Simulation summary

compound & space group & system & functional & remark & CTL (0/-1) referenced to the valence band edge, cell volume changed hydrostatically by -1.5% [eV] & CTL (0/-1) referenced to the valence band edge, cell volume changed hydrostatically by +1.5% [eV] & thermodynamic transition level ε(0/-1) relative to the valence band maximum under -2% biaxial strain in the (001) plane [eV] & thermodynamic transition level ε(0/-1) relative to the valence band maximum under +2% biaxial strain in the (001) plane [eV] & Fermi level above E_V at which the stable charge state changes between 0 and -1, at -1% strain under uniaxial stress along [100] [eV] & Fermi level above E_V at which the stable charge state changes between 0 and -1, at +1% strain under uniaxial stress along [100] [eV] \\
\hline
β-gallia & C2/m, #12 & complex formed by a Be-for-Ga substitution and a Ca-for-Ga substitution, most favourable atomic arrangement for each defect charge & DFT-HSE06 & the supercell may bias an open shell's anisotropy; not checked against measurements & 1.530 & 1.623 & 1.429 & 1.658 & 1.536 & 1.617 \\